1. FeCoB$_{2}$ (space group P2$_{1}$/m), substitutional manganese on the iron site (Mn$_{\mathrm{Fe}}$), dopant: Mn, 12.5%: DFT (PBEsol) lattice constant a 3.925 Å, lattice constant b 3.004 Å, lattice constant c 5.188 Å, mean distance from the doped site to its 7 nearest neighbours 2.129 Å, change in volume per atom 0.295 %